VMoN₂ in P6̄m2, hexagonal by DFT (LDA) (remark: doubtful: it includes the strain energy of another functional's geometry) -> formation energy -1.23 eV/atom
Cd₂ZnS₂Se in I4̄m2, tetragonal by PET-OMat-S (machine-learned potential) -> formation energy -0.67 eV/atom
Pt3NiSiGe3 in Pm by DFT-PBEsol -> formation energy -0.53 eV/atom
Al₄Sb₃N in P4̄3m, cubic by DFT-r2SCAN -> formation energy -0.23 eV/atom
Ge3Sn in Cm by DFT-r2SCAN -> formation energy 0.07 eV/atom
Ga₃Al₃As₃Sb₂P in P31m, trigonal by DFT-r2SCAN -> formation energy -0.43 eV/atom
Al₃InN₄ in Cmmm, orthorhombic by revPBE -> formation energy -0.50 eV/atom
chalcopyrite CuGaSe2 in I-42d by DFT-r2SCAN -> formation energy -0.58 eV/atom [lab value: formation enthalpy -316.6 kJ/mol]
NiCoPtAl₃ in P4mm, tetragonal by PET-OMat-S (machine-learned potential) -> formation energy -0.72 eV/atom
MoReS₄ in Cm, monoclinic, freestanding sheet, 1-layer-thick film by optB88-vdW -> formation energy -0.69 eV/atom
ScCd₃ in P6₃/mmc, hexagonal by DFT-r2SCAN -> formation energy -0.25 eV/atom
Zr₂HfGeO₈ in I4̄, tetragonal by DFT-PBEsol -> formation energy -3.15 eV/atom
1T-HfS2 in P-3m1, sheet, 1 layer by LAK (remark: doubtful: it includes the strain energy of another functional's geometry) -> formation energy -1.82 eV/atom
Sr₂Br₂ClI in P3m1, trigonal by PBEsol+D3 (remark: doubtful: it includes the strain energy of another functional's geometry) -> formation energy -2.10 eV/atom
YScInAlO₆ in R3, rhombohedral by DFT (LDA) -> formation energy -3.25 eV/atom
AuCu5Sn6 in P-3m1 by DFT-PBE -> formation energy -0.06 eV/atom
B2 RuAl in Pm-3m by AM05 -> formation energy -0.61 eV/atom [lab value: formation enthalpy -120 kJ/mol]
FeCoB₂ in Pmn2₁, orthorhombic by PET-OMat-S (machine-learned potential) -> formation energy -0.36 eV/atom
HfSn₂S₅Se in Cm, monoclinic by DFT (LDA) (remark: doubtful: it includes the strain energy of another functional's geometry) -> formation energy -0.82 eV/atom
AuCuSb in Pmm2, orthorhombic by WC (remark: doubtful: it includes the strain energy of another functional's geometry) -> formation energy 0.10 eV/atom
Mg₃ZnTe₄ in P6₃mc, hexagonal by PBE+D3(BJ) (remark: doubtful: it includes the strain energy of another functional's geometry) -> formation energy -0.66 eV/atom
CdZnTe2 in I-42d by revPBE+D3(BJ) -> formation energy -0.32 eV/atom
ScCrC₂ in P6₃/mmc, hexagonal by DFT-PBE -> formation energy -0.42 eV/atom
Fe₂SSe in P4mm, tetragonal, freestanding sheet, 1-layer-thick film by rev-vdW-DF2 -> formation energy -0.38 eV/atom
scandium aluminate in R3c, rhombohedral by DFT-PBEsol -> formation energy -3.36 eV/atom
LaScTa₂O₈ in I4̄, tetragonal by DFT-PBE (remark: doubtful: it includes the strain energy of another functional's geometry) -> formation energy -3.09 eV/atom
AgLiCl₂ in R3̄m, rhombohedral by DFT-PBEsol -> formation energy -1.13 eV/atom
Co3AlFe2 in P-3m1 by DFT (LDA) (remark: doubtful: it includes the strain energy of another functional's geometry) -> formation energy -0.21 eV/atom
PtNi2Cu2Al5 in P3m1 by SevenNet-l3i5 (machine-learned potential) -> formation energy -0.51 eV/atom
WMoSe₃Te in Pmn2₁, orthorhombic by PBE+D3(BJ) -> formation energy -0.51 eV/atom
W₂MoSi₆ in C222, orthorhombic by DFT-PBE (remark: doubtful: it includes the strain energy of another functional's geometry) -> formation energy -0.31 eV/atom
Cd₂ZnSeTe₂ in Imm2, orthorhombic by PET-OMat-S (machine-learned potential) -> formation energy -0.50 eV/atom